DFT results

- NaLiCoBr$_4$ [I-4]: r2SCAN+U+rVV10 mean Na Bader volume 10.5 Å3, mean Li Bader volume 3.8 Å3, mean Co Bader volume 14.3 Å3, mean Br Bader volume 42.3 Å3